First-principles data

GaAs, pair made of an As-on-Ga antisite defect and O incorporated on the As sublattice, charge -1, atom: As with 3 As at 2.50 to 3.03 Å, 1 Ga at 2.67 Å and 1 O at 2.75 Å, part of the defect by HSE06 ΔSCF on r2SCAN geometries (remark: such values missed their lab check; one k-point can split like atoms by about 0.3 eV) => As 3d BE shift vs. pristine crystal 0.15 eV
CuAu-I ordered In0.5Ga0.5As, pair made of Te incorporated on the As sublattice and an As vacancy defect, In and Ga in alternate (001) planes (the real alloy is mostly random), charge +2, atom: As with 2 Ga at 2.41 to 2.49 Å and 2 In at 2.64 to 2.67 Å, 4.0 Å from the defect by r2SCAN ΔSCF (remark: such values missed their lab check; one k-point can split like atoms by about 0.3 eV) => As 3d BE shift vs. pristine crystal 0.55 eV, initial-state As 3d binding-energy shift with respect to the pristine crystal 0.56 eV, core-hole screening component of the arsenic 3d XPS chemical shift vs. the defect-free crystal -0.01 eV
Al2O3 on As-terminated In0.5Ga0.5As(001), As atom (bonded to 1 Ga at 2.42 Å, 1 Al at 2.57 Å and 1 In at 2.69 Å; 4.2 Å from the defect's centre; 0.6 Å into the In0.5Ga0.5As from the interface) at an As dangling bond (backed by one As, one Ga and one In) with O in place of the As (charge -2; 1.6 Å into the In0.5Ga0.5As from the interface) in a stack by PBEsol ΔSCF on HSE06 geometries (remark: atoms' shifts narrowly missed their lab check; one small model of the interface; the alloy is an ordered stand-in; includes a wider rearrangement of the stack) => ΔEB(As 3d) relative to the same atom in the defect-free system -0.97 eV, initial-state component of the As 3d CLS vs. the same atom in the defect-free cell -1.02 eV, final-state (screening) contribution to the As 3d binding energy shift relative to the same atom in the defect-free structure 0.05 eV
Al2O3 on As-terminated GaAs(001), As atom (bonded to 2 Ga at 2.52 to 2.57 Å and 1 As at 2.53 Å; 0.0 Å from the defect's centre; 0.7 Å into the GaAs from the interface) at an As dangling bond (backed by two Ga and one As) (charge -1; 0.7 Å into the GaAs from the interface) in a stack by r2SCAN ΔSCF on HSE06 geometries (remark: atoms' shifts narrowly missed their lab check; one small model of the interface) => ΔEB(As 3d) relative to the same atom in the defect-free system -1.04 eV